compound, case, functional, remark, result
"Ge(100)-(2×1), with one H on each dimer atom", "etch step (*Ge)2(*GeH)GeH + HF(g) → (*Ge)2(*GeH)GeF + H2(g) (HF replacing H), 1.28 nm² cell", HSE06-D3(BJ)//r2SCAN+rVV10, "its k-points omit Γ, so the gap may be too wide", "vacuum-aligned lowest unoccupied level of the product slab, free of gaseous products -3.66 eV"
amorphous Al2O3 capacitor with TaN(001) electrodes and 4.8 excess O atoms per nm², Al atom (bonded to 5 O at 1.80 to 2.06 Å and 1 N at 1.99 Å; 2.1 Å into the amorphous Al2O3 from the electrode's outer plane) in a stack, LAK ΔSCF on r2SCAN geometries, "atoms' shifts narrowly missed their lab check; one small model of the interface; the stack has a lower, rebuilt form; the oxide's binding energies are probably too high", "Al 2p XPS peak position in binding energy (E_F = 0, calibrated to one measured peak) 75.17 eV"
bare W(110), "reaction MoOCl4 → MoOCl3* + Cl* at a full inhibitor layer of aniline (bound by aniline → C6H6N* + ½ H2; 2.0 per nm²), 1.48 nm² cell, gas at 10 Pa", transition-state theory on optB88-vdW//r2SCAN+rVV10, not checked against measurements; with estimated vibrations, "activation energy for reaction out of the adsorbed state from the Arrhenius equation at 400 °C 0.75 eV; log k (base 10, k in s⁻¹) for the surface reaction from the adsorbed state at 400 °C 7.6; common logarithm of the rate coefficient for the reverse process (per second) at 400 °C 10.6; log₁₀ of the forward reaction rate per surface site (s⁻¹) at 400 °C, back reaction ignored 4.1"
fully OH-covered 4H-SiC(0001) with one OH on each top Si site, "reaction O-H* + RuO4 → O-RuO3(OH)*, 0.98 nm² cell, gas at 10 Pa", transition-state theory on optB88-vdW//r2SCAN+rVV10, r2SCAN+rVV10 missed its lab check on sticking probabilities; a higher saddle may lie on the way; on the hexagonally stacked one of this polytype's two terraces; the path was followed in a higher electronic state, common logarithm of the rate coefficient for the reverse process (per second) at 250 °C 11.1
the reaction Al(Me-amd)(CH3)2* → Al(Me-amd)(CH3)* + CH3* on Ru(0001), "Me-amd: N,N'-dimethylacetamidinate", harmonic transition-state theory on RPBE//rev-vdW-DF2, a bond is so stretched that an adsorbate may be little more than its pieces, log₁₀ of the forward rate constant k_f (s⁻¹) at 200 °C 12.1; log₁₀ of the forward rate constant k_f (s⁻¹) at 300 °C 12.2; log₁₀ of the forward rate constant k_f (s⁻¹) at 400 °C 12.3
Sb-substituted polar orthorhombic Hf0.5Zr0.5O2 with Sb on 18.8% of cation sites and 4.69% of the O sites vacant to compensate it, "stress-free, one quasi-random Hf13Zr13Sb6O61 cell", r2SCAN+rVV10, not checked against measurements, a-axis lattice constant 5.325 Å; b-axis length 5.084 Å; c-axis lattice parameter 5.121 Å
free-standing (001) slab of polar orthorhombic (Pca21) HfO2 with 6 cation layers, "polar axis c, 1×2 cell, with 2 × (OH⁻ added on the positive face and H⁺ added on the negative face), doped with 1 Be for Hf and 1 O vacancy per 52 Å² cell, dopants in the outermost cation layer at the polarization's positive face", r2SCAN+rVV10, this method missed its lab check; includes a lasting rearrangement of the host; the doped film is only metastable with the dopants in the middle, segregation energy from the film's middle (negative if favorable) -1.371 eV per Be
"oxygen interstitial in an asymmetric Σ27 CSL boundary of fcc rhodium, misorientation angle 35.4°, boundary planes (1 -4 1)/(-11 -4 5)", "site ranked 2 of 146 from the most stable by a learned potential, 1.09 solute atoms per nm²", GGA-PBEsol, not checked against measurements, segregation energy vs. lowest-energy bulk site in Rh (E_seg < 0: bound) -2.31 eV